Computed values

Ag16BiGa8Al7Te32 (I-4, No. 82)
functional: r2SCAN+rVV10
net moment: 0.0 μB/atom